[PBE] MgCd3Zn4O8 (P3m1, No. 156), +0.75% biaxial strain parallel to (0001): relative change in the (0001) interplanar spacing = -0.672 %
[GLLB-SC] Sr3CdF8 (Pm-3m, No. 221): m_e* = 0.87 m_0
[r2SCAN] TaW3S6Te2 (P3m1, No. 156) (remark: doubtful: it includes the strain energy of another functional's geometry): E_form = -0.69 eV atom⁻¹
[SCAN] Nb2CN (P4/mmm), +1% biaxial strain in the (001) plane: computed energy band gap = 0.00 eV
[PBEsol+U] cubic BaTiO3, under biaxial strain of +3% in the (001) plane, other dimensions fixed: m_e* = 0.65 m_0 [observed: unstrained BaTiO3 (P4mm): electron mass = 6.5 m_e]
[HSE03] rhombohedral BiFeO3, +2% strain applied along the [0001] axis (remark: not the ground state): computed energy band gap = 2.52 eV
[PBE] Sn2HfSiO8 (C2, No. 5), lattice parameters set to Sn2GeSiO8 values: average distance from each atom to its closest neighbor = 1.823 Å, mean bond length between the Hf site and its 4 nearest neighbours = 1.956 Å
[PBE] rock-salt CaTe: computed minimum direct band gap = 2.625 eV
[PBE] TaNbC (P3m1, No. 156), +2.4% strain applied along the [1-100] axis: V/N = 14.2 Å³/atom
[SevenNet-0 (machine-learned potential)] CdCu3S4 (P3m1, No. 156): Hill-averaged shear modulus G_H = 13.22 GPa, polycrystalline Young's modulus (Hill) = 37.40 GPa, single-crystal elastic constant C11 = 93.09 GPa, single-crystal elastic constant C12 = 65.70 GPa, single-crystal elastic constant C13 = 58.51 GPa, single-crystal elastic constant C33 = 105.5 GPa
[PET-OMat-S (machine-learned potential)] monoclinic Nb6C5 (C2/m, No. 12), +1.5% biaxial strain parallel to (010): strain energy per atom = 7.815 meV/atom, ⟨σ_∥⟩ (tension positive) = 6.556 GPa
[PBE] SnFe3Ge2 (P-6m2, No. 187), spin-restricted (remark: doubtful): average DOS within approximately ±0.4 eV of the Fermi level = 1.674 states/eV per atom
[PBE] K4SbTaO6 (P3, No. 143), -3% strain applied along the [0001] axis: lowest optical-branch frequency at the BZ center (negative for an imaginary mode) = 60.23 cm⁻¹
[rSCAN] hercynite (FeAl2O4): net magnetization = 0.00 Bohr magnetons per atom
[r2SCAN] double perovskite Ba2ZnMoO6, at 16 GPa: lowest optical-branch frequency at the BZ center (negative for an imaginary mode) = 141.8 cm⁻¹, one-third of the trace of the high-frequency dielectric tensor = 5.024, isotropically averaged refractive index n(λ → ∞) = 2.241, extraordinary minus ordinary refractive index = 0.000
[PBE] PbSnO2, two-dimensional (2D) nanosheet, uniaxial ΔL/L_0 = +2% along the in-plane direction orthogonal to a shortest lattice vector: m_e* = 0.48 m_0